* CaNb4O6 [P4/mmm, no. 123]: DFT-r2SCAN ε′(633 nm) 8.2, Im(ε) at 633 nm 13
* Ta2RuSi2 [P4/mbm, no. 127]: DFT-r2SCAN number of electrons in occupied 5d states per Ta atom 4.1, centre of gravity of the occupied Ta 5d states with respect to the Fermi energy -3.01 eV, number of electrons in occupied 4d states per Ru atom 7.5, centre of gravity of the occupied Ru 4d states with respect to the Fermi energy -3.19 eV, number of electrons in occupied 3p states per Si atom 2.8, centre of gravity of the occupied Si 3p states with respect to the Fermi energy -4.67 eV
* YRhPdGe2 [P4/nmm]: DFT-r2SCAN intensity reflection coefficient at 450 nm 45 %, intensity reflection coefficient at 550 nm 49 %, intensity reflection coefficient at 633 nm 55 %, intensity reflection coefficient at 650 nm 57 %
* RbK2HgF6 [P21/c, no. 14]: DFT-r2SCAN energy above hull (E_hull) 14 meV atom⁻¹, atomisation energy per atom 3.14 eV/atom, ρ_calc 4.13 g cm⁻³, ΔE_f with SOC -2.327 eV/atom
* C6H4CdN6O8Pb2 [C2/c]: r²SCAN+rVV10 energy spacing of the two uppermost valence bands 0.00 eV
* Sr2IF3 [C2/m, no. 12]: DFT-r2SCAN E_f -3.64 eV/atom
* Rh3Ir4Pt2 [C2/m, no. 12]: DFT-r2SCAN small-sphere absorption in water over the 400–700 nm range 7.0 μm²/μm³, small-sphere absorption in water over the 700–1350 nm range 1.6 μm²/μm³
* NiPdSe [Pnma, no. 62]: DFT-r2SCAN interband imaginary permittivity ε″ at 0.5 eV 72, interband imaginary permittivity ε″ at 0.75 eV 55, interband imaginary permittivity ε″ at 1 eV 50, interband imaginary permittivity ε″ at 1.25 eV 36, interband imaginary permittivity ε″ at 1.5 eV 26, interband imaginary permittivity ε″ at 2 eV 15
* C10H6Cl6CuN2 [C2/c, no. 15]: r²SCAN+rVV10 net magnetic moment μ 0.00 Bohr magnetons per atom
* C15H14FeO4 [Cc]: r²SCAN+rVV10 energy above hull (E_hull) 222 meV atom⁻¹, atomisation energy per atom 5.07 eV/atom, ρ_calc 1.73 g cm⁻³
* AgAuZn3 [Cmcm]: DFT-r2SCAN density of states at the Fermi energy 0.26 per eV per atom
* BaCuCrF7 [Cc]: r²SCAN+U valence band effective density of states N_v at 300 K 9e+20 cm^-3, splitting between the top valence band and the next same-spin band 0.12 eV, energy separation between the spin-up and spin-down valence-band maxima 0.71 eV
* Sr2B2O5 [P-1, no. 2]: DFT-r2SCAN energy spacing of the two uppermost valence bands 0.05 eV
* Cu2MnTe2 [F-43m, no. 216]: DFT-r2SCAN net magnetic moment μ 0.00 Bohr magnetons per atom
* NaLiMn(CO3)(PO4) [P21, no. 4]: r²SCAN+U energy above hull (E_hull) 12 meV atom⁻¹, ρ_calc 2.78 g cm⁻³
* RbCo(SeO4)2 [P-1, no. 2]: r²SCAN+U shifted to the HSE06 gap n (λ = 589 nm, E at 32° to c) 1.86, refractive index at 589 nm for light polarized at 42° to b 1.88, refractive index at 589 nm in a direction 22° from the a axis 1.95
* LiCa3Sb2H [Pnma, no. 62]: DFT-r2SCAN mean Li Bader volume 3.6 Å3, mean Ca Bader volume 15.3 Å3, mean Sb Bader volume 53.1 Å3, mean H Bader volume 13.0 Å3
* BaPd3Si [Imma, no. 74]: DFT-r2SCAN ε′(633 nm) 3.6, Im(ε) at 633 nm 18
* C15H16O5 [P-1, no. 2]: r²SCAN+rVV10 theoretical band-gap energy 2.72 eV
* Ba3Mg4Ag4 [Immm, no. 71]: DFT-r2SCAN spectral extent of optical hyperbolicity 0.00 eV, interband ε_2 averaged over 800–2500 nm 44
* beta-ThSiO4: r²SCAN shifted to the HSE06 gap refractive index at 589 nm for light polarized along b 1.87, n (λ = 589 nm, E at 56° to c) 1.87, refractive index at 589 nm in a direction 21° from the a axis 1.88; vs measured: refractive index = 1.9 (huttonite (monazite type), single crystal, at 589 nm, mean index, natural mineral)
* SrRuO3 [C2/c, no. 15]: DFT-r2SCAN density of states at the Fermi energy 0.33 per eV per atom
* BaO2 [P21/c, no. 14]: DFT-r2SCAN number of electrons in occupied 5p states per Ba atom 5.9, Ba 5p-band center vs. VBM (occupied states) -11.44 eV, number of electrons in occupied 2p states per O atom 4.7, O 2p-band center vs. VBM (occupied states) -2.98 eV
* La3Ag4Zn4 [Immm, no. 71]: DFT-r2SCAN E_f -0.28 eV/atom